First-principles data

Within PBEsol, Nb2WCrN4 in Amm2, No. 38 is found to have an E_f of -0.9 eV per atom. iron monosilicide (FeSi) in P213, No. 198 (lattice parameters set to RuSi values) was studied in PET-OMat-S (machine-learned potential), where its minimum optical phonon frequency ω_min at the Γ point (imaginary modes negative) equals 155.6 1/cm. Mn3SnC in Pm-3m (+1.2% biaxial strain in the (111) plane) was studied in MACE-MPA-0 (machine-learned potential), where its strain energy per atom equals 2.051 meV per atom and its mean in-plane stress σ∥ (positive = tensile) equals 2.155 GPa. Within PBE+D3(BJ), WVS4 in R3m, No. 160 (lattice parameters set to WMoS4 values) is found to have a D(E) averaged from about 0.2 eV below to about 0.2 eV above EF of 0.306 states/eV per atom, a spin polarization near the Fermi level of -37.26 % and a largest single-site spin moment (m_max) of 0.708 μB. WTi3O8 in Cm, No. 8 (-2.4% (001) biaxial strain, out-of-plane dimension fixed) was studied in MACE-MPA-0 (machine-learned potential), where its strain energy per atom equals 14.59 meV per atom and its mean in-plane stress σ∥ (positive = tensile) equals -8.402 GPa. A 2D sheet of MoSTe was studied in revPBE (remark: doubtful: it includes the strain energy of another functional's geometry), where its E_f equals -0.5 eV per atom. LiScFe2O4 in P4/mmm, No. 123 was studied in optB88-vdW, where its net spin moment equals 0.7 μB/atom. Within PBEsol, Sr2ScBiO6 in C2/c (on the lattice of Sr2ScTaO6) is found to have a mean NN distance of 2.136 Å and an avg. NN distance at the Bi site (6 neighbors) of 2.062 Å. Within r2SCAN, WNbCo6 in P4/mmm, No. 123 is found to have a theoretical density of 11.40 g/cm^3, a mean NN distance of 2.510 Å, a length of lattice vector a of 3.581 Å, a length of lattice vector c of 7.159 Å and an avg. NN distance at the W site (12 neighbors) of 2.512 Å. TiHfCN in Cm, No. 8 (uniaxially strained by +1.5% along [010], zero transverse strain) was studied in PET-OMAD-S (machine-learned potential), where its strain energy per atom equals 3.425 meV per atom and its uniaxial stress σ (positive in tension) equals 6.707 GPa. Co2GaAl in P4/mmm, No. 123 (+1.6% isotropic strain within the (100) plane) was studied in PBEsol, where its calculated band gap equals 0.0 eV. YTaC2 in R-3m, No. 166 was studied in PET-MAD-S 1.6 (machine-learned potential), where its bulk elastic modulus equals 188 GPa. HfTaTi2Si4 in Pmmm, No. 47 was studied in PET-OMAD-S (machine-learned potential), where its E_f equals -0.5 eV per atom. Within HSE06, a 2D sheet of ScBiSb2Te6 (strained +1% along both in-plane axes) (remark: doubtful) is found to have a valence band maximum below the vacuum level of 5.2 eV. Within GLLB-SC, Sn3GeO4 in C2/m, No. 12 is found to have an electron effective mass m* of 0.45 m_0. Y3TiN4 in Pm-3m, No. 221 was studied in PBEsol, where its D(E) averaged from about 0.2 eV below to about 0.2 eV above EF equals 0.205 states/eV per atom.